First-principles data

At the transition-state theory on HSE06-D3(BJ)//r2SCAN+rVV10 level, the reaction [C6H6N]* + Ru(tmm)(CO)3 → [C6H6N]Ru(tmm)(CO)2* + CO (Ru(tmm)(CO)3 = tricarbonyl(trimethylenemethane)ruthenium) at a full inhibitor layer of aniline (bound by aniline → C6H6N* + H*; 1.4 per nm²) on dried amorphous SiO2, with strained, exposed Si and 1.4 free OH per nm² (1.45 nm² cell, gas at 10 Pa) (remark: not checked against measurements; an unconfirmed saddle; one patch of a glass that a learned potential made; the slab has a lower form; with estimated vibrations) shows a log10 of the forward rate constant from the adsorbed state (s⁻¹) at 250 °C of -5.1.
According to transition-state theory on ωB97M-V//r2SCAN+rVV10, the reaction [C11H19O2]* + HfCp(NMe2)3 → NMe2* + [C11H19O2]Hf(C5H5)(NMe2)2 (HfCp(NMe2)3 = (cyclopentadienyl)tris(dimethylamido)hafnium) at a full inhibitor layer of 2,2,6,6-tetramethyl-3,5-heptanedione (enol) (bound by Hthd + NH2* → C11H19O2* + NH3; 1.7 per nm²), less one molecule per cell, on a-Si3N4 surface bearing 4.3 NH2 groups and 4.3 NH groups per nm² (at a gas pressure of 10 Pa, in a 1.16 nm² simulation cell) (remark: not checked against measurements; from a constrained structure, not a true saddle; its edge-sharing tetrahedra may be unusually reactive; one patch of a glass that a learned potential made; the reference layer relaxed to a lower form; the slab has a lower form; with estimated vibrations) has a log10 of the forward rate constant from the adsorbed state (s⁻¹) at 250 °C of -40.5.
At the transition-state theory on rev-vdW-DF2//r2SCAN+rVV10 level, the reaction [C5H7O2]* + Mo(CO)6 → [C5H7O2]Mo(CO)5* + CO at a full inhibitor layer of acetylacetone (enol) (bound by Hacac → C5H7O2* + ½ H2; 2.7 per nm²) on clean W(110) (at a gas pressure of 10 Pa, in a 1.48 nm² simulation cell) (remark: not checked against measurements; with estimated vibrations) shows a log10 of the forward rate constant from the adsorbed state (s⁻¹) at 250 °C of -9.2.
At the transition-state theory on HSE06-D3(BJ)//r2SCAN+rVV10 level, the reaction O-[C4H12NSi]* + Mo(NtBu)2(NMe2)2 → O-Mo(NtBu)2(NMe2)* + [C4H12NSi]NMe2 (Mo(NtBu)2(NMe2)2 = bis(tert-butylimido)bis(dimethylamido)molybdenum) at a full inhibitor layer of bis(dimethylamino)dimethylsilane (bound by SiMe2(NMe2)2 + H* → SiC4H12N* + C2H7N; 1.8 per nm²) on amorphous Al2O3 with 7.2 OH/nm² (at a gas pressure of 10 Pa, in a 1.11 nm² simulation cell) (remark: not checked against measurements; a higher saddle may lie on the way; an unconfirmed saddle; crowded by its periodic images; one patch of a glass that a learned potential made; the slab has a lower form; with estimated vibrations) shows a log10 of the forward rate constant from the adsorbed state (s⁻¹) at 250 °C of -26.0.
At the transition-state theory on optB88-vdW//r2SCAN+rVV10 level, the reaction OctPO3H2 → C8H18O3P* + H* (by C-H scission; OctPO3H2 = octylphosphonic acid) on clean Ru(0001) (at a gas pressure of 10 Pa, in a 1.57 nm² simulation cell) (remark: r2SCAN+rVV10 missed its lab check on sticking probabilities; crowded by its periodic images; with estimated vibrations) shows a log10 of the forward rate constant from the adsorbed state (s⁻¹) at 250 °C of 5.1.
According to transition-state theory on ωB97M-V//r2SCAN+rVV10, the reaction ethanedithiol → C2H5S2* + H* (by S-H scission; ethanedithiol = 1,2-ethanedithiol) on amorphous HfO2 with 6.7 OH/nm² (at a gas pressure of 10 Pa, in a 1.19 nm² simulation cell) (remark: r2SCAN+rVV10 missed its lab check on sticking probabilities; one patch of a glass that a learned potential made; with estimated vibrations) has a log10 of the forward rate constant from the adsorbed state (s⁻¹) at 250 °C of 8.5.